PET-OMat-S+D3(BJ) (machine-learned potential) predicts that ZnTiO3 [Pna21] (-1.5% biaxial strain in the (001) plane) has a strain energy of 4.405 meV per atom and an average in-plane stress (tensile positive) of -4.628 GPa.